Crystal, Space group, Case, Method, Remark, Result
Ni3 Sn4, C2/m, "Ni3Sn4-type structure, axes b < c < a, β = 105°, in shear on (001) along [010], other stresses relaxed", r²SCAN, -, strain normal to the plane (at 17% shear strain) 0.5 %; strain normal to the plane (at 17.5% shear strain) 0.6 %; strain normal to the plane (at 17.9% shear strain) 0.7 %; strain normal to the plane (at 18.4% shear strain) 1.3 %; strain normal to the plane (at 19.2% shear strain) 1.5 %; strain normal to the plane (at 21% shear strain) 1.5 %
molybdenum monocarbide, P6̄m2, "Si diffusion by exchange with a vacancy, substituting for C, as a complex with a vacant C site", PBEsol on r²SCAN geometries, not checked against measurements, solute-vacancy binding energy (positive if they attract) 0.18 eV
clean Cu(111) surface, -, "N atom (in NH; bonded to H, and to 3 Cu of the surface) of the adsorbed product of the step NH2* → NH* + H* (earlier: NH2 is adsorbed alone), at a coverage of 1.14/nm²", PBEsol ΔSCF on r²SCAN+rVV10 geometries, the product may have lower forms, "core-level N 1s binding energy (from the Fermi level, calibrated to one measured line) 396.63 eV"
H-terminated Si(100)-(2×1) (one H per dimer atom), -, "one impact of a neutral 25 eV Kr atom, perpendicular incidence, target point 0.1 Å from the highest Si, line 0.58 Å from H lying 1.4 Å above the top and 0.10 Å from Si lying at the top, substrate at 0 K, snapshot at the projectile's force maximum", r²SCAN+rVV10 on r²SCAN geometries, "not checked against measurements; one trajectory, not a mean", potential energy (relative to the slab at rest and the projectile far away) 8.54 eV
amorphous SiBCN containing 8 atomic percent hydrogen (modeled as Si₂₈B₂₄N₅₄C₈H₁₀), -, "reaction B-N + HBr → B-Br + H-N of one molecule with one B-N bond, one scissile bond of 1.47 Å chosen for a low-energy product, 3 N around the attacked B, 3 B around the leaving N at 96° and 118° to the scissile bond", PBE0-D3(BJ) on r²SCAN+rVV10 geometries, not checked against measurements; the glass is a bond-switching model; this glass's gap and easiest reactions may be those of defects, energy of the molecule beside the bond before it reacts (relative to the free gas and the empty glass) -0.44 eV
"bare, unpassivated (1̄11) surface of the monoclinic polymorph of HfO₂", -, "intact adsorbed MoOCl4, at a coverage of 0.76/nm²", r²SCAN on r²SCAN+rVV10 geometries, -, shift of the vacuum level by the adsorbate (relative to the adsorbate-free surface) 0.69 eV
"SiO₂(101) (α-cristobalite, 4.9 single silanols/nm²)", -, "band of the antisymmetric N-C stretch of CH3 bonded to N (mixed with the rock of CH3 bonded to N; the lower in wavenumber of 2 such; one mode per cell) at the reacting site after the step O-H* + HfCp(NMe2)3 → O-Hf(NMe2)3* + CpH, cell area 1.6 nm²", r²SCAN+rVV10, the product may have lower forms, mean length of the stretching bonds 1.467 Å; Cartesian force constant between the bond's two atoms (along the bond) 18.5 eV/Å²; share of the named motion in the band 51 %
monoclinic ZrO2, P21/c, "Si on Zr's site next to a vacancy of O, charge 0, on the O site with 3 Zr at 2.05 to 2.16 Å", r²SCAN, such values missed their lab check, initial-state O 1s binding-energy shift from the perfect crystal (one atom 5.2 Å from the defect's centre) 0.35 eV